First-principles data

Formula, Space group, Case, Functional, Remark, Result
gas-phase dissociative ionization e⁻ + Ti(NH2)(NMe2)2 → Ti(NH2)(NMe2) + NMe2⁺ (rearranged) + 2 e⁻, -, -, ωB97M-V//ωB97X-D3(BJ), not checked against measurements; a structure keeps a stray imaginary mode, thermochemical threshold energy at 0 K 9.29 eV
SnO2 glass, -, "reaction Sn-O + CH3OH → Sn-OCH3 + H-O of one molecule with one Sn-O bond, one bond chosen as representative, 2.11 Å long, coordination 6 O at the attacked Sn and 3 Sn at the leaving O, angles to the bond at that O 104° and 104°", r2SCAN+rVV10, this method missed its lab check on reaction energies; a learned potential made the glass; other bonds change too; the search is unsure in glasses with a metal; the molecule falls apart with no barrier; includes a lasting rearrangement of the glass, "reaction energy (from the free gas and the empty glass, negative if favourable) 3.43 eV"
one F atom on a suspended h-BN monolayer with an SW defect, -, "relaxed defect has out-of-plane asymmetry, one face labeled upper, at the transition state for passing through it", rev-vdW-DF2 on r2SCAN+rVV10 geometries, bonds of the sheet break open; the atom heals the defect, net spin moment 1 μB
"amorphous mixed oxide of indium, gallium and zinc in the atomic proportions 3:2:1", -, "Zn atom (with a share of the trapped electrons; neighbours O at 2.02, 2.06 and 2.10 Å; nearest metal Ga at 2.71 Å; 1.48 Å from the defect) at an O vacancy (charge 0; the missing O was bonded to 2 In, 1 Ga and 1 Zn; nearest metals Zn at 1.5 Å, Ga at 1.7 Å, In at 2.2 Å, In at 2.7 Å and In at 3.2 Å)", DFT (r2SCAN), such values missed their lab check; a learned potential made the glass, quadrupole coupling C_Q of ⁶⁷Zn 10.9 MHz; field-gradient asymmetry η 0.45
reaction IrCp(CO)2* → Ir(cyclo[CCHCHCHCH])(CO)2* + H* on Ir(211), -, -, harmonic transition-state theory on rev-vdW-DF2, "this method missed its lab check on barriers; an adsorbate's ring lies on the surface, and has nearly left its metal; it probably has a faster way to split", "log10 of the backward rate constant in s⁻¹ (300 °C, per site at unit coverages) 0.5"
"amorphous mixed oxide of indium, gallium and zinc in the atomic proportions 2:3:1", -, "In atom (bonded to 6 O; 3.70 Å from the defect) at an O vacancy holding two H (charge +2; as one H on metal and a hydroxyl; the missing O was bonded to 1 In and 2 Ga; nearest metals Ga at 1.9 Å, In at 2.1 Å, Ga at 2.5 Å, In at 3.1 Å and Ga at 3.5 Å)", LAK on r2SCAN geometries, "such values missed their lab check, which had only other elements; a learned potential made the glass", quadrupole coupling C_Q of ¹¹⁵In 238 MHz
gaseous B(CH2SiMe3)Cl2, -, name: dichloro(trimethylsilylmethyl)borane, CCSD(T)//ωB97X-D3(BJ), -, vertical ionization energy 10.54 eV; adiabatic ionization energy 9.61 eV
GaN, -, "defect pair of a Li dopant on a Ga site and a Ge dopant on a Ga site, M_tot = 2 μ_B at q = +1, M_tot = 1 μ_B at q = 0", DD-r2SCAN, -, mass-weighted displacement ΔQ between the charge states (+1/0) 1.85 amu^½ Å; largest displacement of an atom between the charge states (+1/0) 0.23 Å
OH-functionalized amorphous HfO2 (6.7 groups/nm²), -, "reaction O-TiCl3* + H2O → O-TiCl2(OH)* + HCl (co-reactant's ligand exchange; following O-H* + TiCl4 → O-TiCl3* + HCl; the grafted Ti is bonded to one O and one OH of the surface), 1.19 nm² surface cell", transition-state theory on rev-vdW-DF2//r2SCAN+rVV10, r2SCAN+rVV10 missed its lab check on barriers; one patch of a glass that a learned potential made; the products lie above the transition state, "log10 of the rate of crossing the barrier in s⁻¹ (from the gas at 1 Torr, per free site, 100 °C) 3.3; log10 of the rate of crossing the barrier in s⁻¹ (from the gas at 1 Torr, per free site, 200 °C) 3.0; log10 of the rate of crossing the barrier in s⁻¹ (from the gas at 1 Torr, per free site, 300 °C) 2.9; log10 of the rate of crossing the barrier in s⁻¹ (from the gas at 1 Torr, per free site, 400 °C) 2.8; log10 of the rate constant of crossing the barrier in s⁻¹ (from the adsorbed state, 100 °C) 6.5; log10 of the rate constant of crossing the barrier in s⁻¹ (from the adsorbed state, 200 °C) 7.7"
SiH4* → SiH3* + H* on Si-terminated TaSi2(10-12) with 11.8 Si/nm² preadsorbed, -, 1.53 nm² surface supercell, harmonic transition-state theory on RPBE//rev-vdW-DF2, -, "log10 of the backward rate constant in s⁻¹ (300 °C, per site at unit coverages) -2.2; log10 of the reaction probability per collision from the gas (300 °C) -8.1"
"bare tetragonal W2N(001), of the β-Mo2N type", -, "etch step XeF2(g) → F (on 1 W) + XeF (near the surface, with no covalent bond to it) (XeF2 breaking its Xe-F bond), surface unit cell of 1.46 nm²", rev-vdW-DF2//r2SCAN+rVV10, "not checked against measurements; its electronic state is in doubt; the surface is metastable, as it has a lower form", reaction energy (from the separated reactants to the product) -4.17 eV
HfZrO4, "Pc, no. 7", "defect pair of a F dopant on an O site and a C dopant on an O site, polar orthorhombic phase, Hf and Zr in alternate (001) planes, charge 0, spin 1/2, on the O site with 1 Hf and 2 Zr at a mean 2.11 Å and the O site with 2 Hf and 2 Zr at a mean 2.19 Å, about C1 symmetry, nucleus: O with 2 Hf at 2.12 to 2.23 Å and 2 Zr at 2.15 to 2.27 Å, 2.55 Å from the atom with the most spin", PBEsol on HSE06 geometries, this charge is never the stable one, isotropic ¹⁷O hyperfine coupling a -18.4 MHz; axial ¹⁷O hyperfine coupling b (A∥ = a + 2b) -9.37 MHz; quadrupole coupling eQVzz/h of ¹⁷O -0.95 MHz; net spin on the atom (in its Voronoi cell) 0.064 electrons
product complex of the gas-phase ligand exchange Ni(acac)2 + Al(CH3)3 → Ni(acac)(CH3) + Al(acac)(CH3)2, -, triplet; acac: acetylacetonate, PW6B95-D3(BJ)//ωB97X-D3(BJ), not checked against measurements; a ground state's spin is unsure, enthalpy at 298 K relative to the separated reactants -128.6 kJ/mol
AlN, -, "Pt dopant on an Al site, charge 0, spin 3/2, about C3v symmetry, nucleus: N with 3 Al at 1.87 Å and 1 Pt at 2.10 Å, 2.1 Å from the atom with the most spin", r2SCAN on HSE06 geometries, in a test radical the isotropic part was over 25% off the all-electron value, isotropic ¹⁴N hyperfine coupling a 9.33 MHz; axial ¹⁴N hyperfine coupling b (A∥ = a + 2b) 2.93 MHz
a-SiO2 with 4.1 surface OH sites per nm², -, "band of the symmetric Si-C stretch of CH3 bonded to Si (mixed with the symmetric Si-O stretch of O bonded to two Si; motion of the slab's own bonds; one mode per cell) at the reacting site after the step O-H* + SiMe3(OEt) → O-SiMe3* + EtOH, 1.5 nm² supercell", r2SCAN+rVV10, "one small patch, and a learned potential made the glass; the product may have lower forms", mean length of the stretching bonds 1.856 Å; Cartesian force constant between the bond's two atoms (along the bond) 15.6 eV/Å²
"amorphous mixed oxide of indium, gallium and zinc in the atomic proportions 1:1:2", -, "O atom (bonded to 2 In and 1 Ga; 2.92 Å from the defect) at interstitial H (charge +1; as a hydroxyl; nearest metals Ga at 2.4 Å, Zn at 2.5 Å, Ga at 2.7 Å, Zn at 2.8 Å and In at 2.9 Å)", LAK on r2SCAN geometries, such values missed their lab check; a learned potential made the glass, quadrupole coupling C_Q of ¹⁷O 4.44 MHz
Ta_i in amorphous W64B20N16, -, "geometry-optimized from the largest cavities, site average", RPBE on r2SCAN geometries, the same calculation in r2SCAN missed its lab check; a learned potential made the glass; other atoms move most in some hops; single hops understate the barrier to diffusion, barrier of the easiest single hop 2.16 eV; solution energy at the easiest hop's saddle (against bulk Ta) 2.61 eV
an O vacancy near the interface of amorphous La2O3 on amorphous SiO2, -, "1.2 Å into the amorphous SiO2 from interface 1, total charge 0, reaction: Si-Si + HF → Si-F + H-Si", r2SCAN + harmonic transition-state theory, one path at one site in one model; may include a change elsewhere in the stack; only H's modes are counted; no tunnelling; not checked against measurements, "kinetic isotope effect on the forward rate, hydrogen over deuterium (at 125 °C) 3.5; kinetic isotope effect on the forward rate, hydrogen over deuterium (at 400 °C) 2.2"
amorphous In-Ga-Zn oxide (In:Ga:Zn = 4:1:1), -, "O atom (neighbours In at 2.09 Å (which has 6 O), In at 2.13 Å (6 O), In at 2.13 Å (6 O); 2.45 Å from the defect) at an O vacancy holding one H (charge -1; as H on metal; the missing O was bonded to 4 In; nearest metals In at 1.6 Å, In at 2.0 Å, In at 2.3 Å, In at 2.7 Å and In at 3.8 Å)", r2SCAN ΔSCF, "not checked against measurements; a learned potential made the glass; it may ionize in a larger cell; metals trap two of the electrons, and in HSE06 such forms are almost never as stable as charge +1; without the cell's charged background, about 0.2 eV higher per unit of positive charge", core-level O 1s binding-energy shift (relative to its element's mean in the defect-free film) -0.79 eV
amorphous GaZnO_x (Ga/Zn = 5/1), -, "O atom (bonded to 2 Ga and 1 Zn; 2.63 Å from the defect) at an O vacancy (charge 0; the missing O was bonded to 2 Ga and 1 Zn; nearest metals Ga at 1.4 Å, Ga at 1.6 Å, Zn at 2.3 Å, Ga at 2.8 Å and Ga at 3.2 Å)", LAK on r2SCAN geometries, such values missed their lab check; a learned potential made the glass, quadrupole coupling C_Q of ¹⁷O 5.52 MHz
an O vacancy near the interface of HfO2 on GaAs(110), -, "4.2 Å into the amorphous HfO2 from interface 1, the upper (110) face of GaAs against HfO2, at a site bonded to 4 Hf", TASK, one site in one model; a metastable level in HSE06; includes a wider rearrangement of the stack; not converged with the cell's size; the same calculation in HSE06 missed its lab check, transition level above valence band of GaAs (+1/0) 0.19 eV
fluorinated bixbyite Y2O3(111) surface (3.1 bridging F/nm²), -, "O atom (in ClMoO2; bonded to Mo, and to Y of the surface) of reacted MoO2Cl2 (split into ClMoO2 (on O and Y) and Cl (on Y)), adsorption density 0.52 nm⁻²", r2SCAN ΔSCF on r2SCAN+rVV10 geometries, "not checked against measurements; other products may be lower; less sure, as electrons probably drifted into a level that the hole pulls down", core-level O 1s binding-energy shift (relative to O bonded to Mo in gaseous MoO2Cl2) -2.05 eV; final-state (screening) part of the O 1s shift (relative to O bonded to Mo in gaseous MoO2Cl2) -1.19 eV
gaseous Si(nBu)Cl2, -, name: butyldichlorosilicon, G0W0@ωB97X-D3(BJ)//ωB97X-D3(BJ), not checked against measurements, "binding energy of occupied level 7 (counted from the highest, with levels of like energy grouped) 12.6 eV; binding energy of occupied level 8 (counted from the highest, with levels of like energy grouped) 12.9 eV; binding energy of occupied level 9 (counted from the highest, with levels of like energy grouped) 13.1 eV; binding energy of occupied level 10 (counted from the highest, with levels of like energy grouped) 13.5 eV; binding energy of occupied level 11 (counted from the highest, with levels of like energy grouped) 14.0 eV; binding energy of occupied level 12 (counted from the highest, with levels of like energy grouped) 14.6 eV"
near-interface Ga dangling bond with three N back-bonds at SiO2 on both polar faces of GaN, -, "0.7 Å into the GaN from interface 1, the Ga face, (0001), of GaN against SiO2, total charge 0, reaction: Ga• + HCl → Ga-Cl + H", LC-ωPBE, "one path at one site in one model; the released atom ends up bonded, not free; an end point may not be fully relaxed; the path dips below its start; not checked against measurements", reaction energy (final less initial state) 0.49 eV
reaction H2* → 2 H* on Rh(211) precovered with 2.2 hfac per nm², -, "1.78 nm² cell, hfac: hexafluoroacetylacetonate", r2SCAN+rVV10//rev-vdW-DF2, not checked against measurements; it may split as it lands; the layer rearranges into a lower form than its reference; the search may have missed a lower arrangement of the layer; the slab's lower magnetic state isn't used, reaction energy (each species adsorbed separately) -0.60 eV
"reaction Si(OH)3-SiH(SiH3)2 + HF2⁻ (Si-Si cleavage, aqueous, Si cluster model)", -, "associative attack at 1 molar etchant, with 3 more water molecules included explicitly", r2SCAN-D4/SMD//B3LYP-D4, this method missed its lab check, "Gibbs energy of the reactant complex relative to the separated reactants (25 °C) -0.8 kJ/mol; Gibbs energy of the first transition state relative to the separated reactants (Si-F forms, 25 °C) 44.1 kJ/mol; Gibbs energy of the first intermediate relative to the separated reactants (adduct, 25 °C) 19.3 kJ/mol; Gibbs energy of the second transition state relative to the separated reactants (Si-Si breaks, 25 °C) 40.1 kJ/mol; Gibbs energy of the second intermediate relative to the separated reactants (with the bond broken and a new group on the center, 25 °C) -6.0 kJ/mol; Gibbs energy of the third transition state relative to the separated reactants (H transfer, 25 °C) 1.9 kJ/mol"
reaction Cu(CH3)* + H* → Cu* + CH4* on Al/Cu-terminated η2-CuAl(001) (axes b < c < a), -, -, harmonic transition-state theory on rev-vdW-DF2, this method missed its lab check on barriers; a lower minimum lies just before the saddle, "log10 of the forward rate constant in s⁻¹ (200 °C, per site at unit coverages) 1.8; log10 of the forward rate constant in s⁻¹ (300 °C, per site at unit coverages) 3.9; log10 of the forward rate constant in s⁻¹ (400 °C, per site at unit coverages) 5.4"
unmodified rhenium (0001), -, "ordered monolayer of the amine C6H7N (R-NH2 → RNH2*, R = phenyl), packing density 4.36 molecules/nm², 2 per supercell", BEEF-vdW on rev-vdW-DF2 geometries, this kind of calculation missed its lab check; such changes were mostly too negative; not every molecule is bonded to the surface, change in work function on coating -1.72 eV
gaseous V(SiH3)3, -, name: tris(silyl)vanadium, CCSD(T)//ωB97X-D3(BJ), not checked against measurements, adiabatic electron affinity (the anion is rearranged) 2.53 eV; anion vertical detachment energy (the anion is rearranged) 3.30 eV
HF-induced Si–Si bond scission in the silicon model cluster SiH(SiH3)2–SiH3 in the aqueous phase, -, "6 additional explicit water molecules, 1 M etchant, associative pathway, not the lowest path found", r2SCAN-D4/SMD//B3LYP-D4, this method missed its lab check, Gibbs energy barrier at 25 °C (largest rise from the reactants or any minimum reached first) 123.5 kJ/mol
N diffusion into the stepped Mo(321) surface, -, "6 N adatoms per cell (10.8 per nm²), the least tightly bound one going from its lowest-energy adsorbed state to its lowest-energy absorbed state up to 2.15 Å deep, the rest staying on the surface", rev-vdW-DF2, "not checked against measurements; a whole plane shifted sideways, so it may depend on the slab's size", overall barrier (without zero-point energy) 1.97 eV; zero-point correction to the barrier -0.03 eV; rate prefactor (300 °C) 8.1e+12 s⁻¹
"amorphous mixed oxide of indium, gallium and zinc in the atomic proportions 10:1:1", -, "O atom (neighbours Ga at 1.84 Å (which has 4 O), Zn at 2.07 Å (5 O), In at 2.14 Å (5 O)), no defects, quench #5, broadening = 1 eV, energy calibrated to expt. ZnO peak", LAK with a full core hole on r2SCAN geometries, such values missed their lab check; a learned potential made the glass, onset of the O K-edge absorption (where the cross-section reaches 0.25 Mb) 531.76 eV; centroid of the O K-edge absorption (over 528 to 548 eV) 538.38 eV; peak energy of the O K-edge absorption (1st of 3 peaks) 534.6 eV; peak energy of the O K-edge absorption (2nd of 3 peaks) 537.1 eV; peak energy of the O K-edge absorption (3rd of 3 peaks) 544.7 eV